A nitrogen substitutional on selenium (N(Se)) in orthorhombic Sb2Se3 in Pnma, no. 62 (on the 4c site with 3 Sb neighbours at a mean 2.87 Å) was studied in r²SCAN+rVV10, where its nearest-neighbour distance dNN of N (neighbour: Se), charge +4 equals 1.75 Å, its N displacement from the ideal lattice site, charge state +4 equals 1.88 Å, its nearest-neighbour distance dNN of N (neighbour: Sb), charge +1 equals 2.06 Å, its N displacement from the ideal lattice site, charge state +1 equals 1.07 Å, its nearest-neighbour distance dNN of N (neighbour: Sb), charge -1 equals 2.11 Å and its N displacement from the ideal lattice site, charge state -1 equals 0.84 Å.